First-principles data

1. cobalt monoaluminide [Pm$\bar{3}$m], V_Al–Ar complex, Ar adjacent to 8 Co and 6 Al: r²SCAN (remark: run without spin, though r2SCAN would give the crystal moments) lowest of the three local vibrational mode energies of Ar (host atoms fixed) 24 meV, second-lowest of the three local vibrational mode energies of Ar (host atoms fixed) 24 meV, highest Ar vibrational frequency ħω in the rigid-lattice approximation 24 meV
2. hafnium(III) nitride [Fm$\bar{3}$m], V_N–Ar complex, Ar adjacent to 6 Hf and 12 N: r²SCAN lowest of the three local vibrational mode energies of Ar (host atoms fixed) 29 meV, second-lowest of the three local vibrational mode energies of Ar (host atoms fixed) 29 meV, highest Ar vibrational frequency ħω in the rigid-lattice approximation 29 meV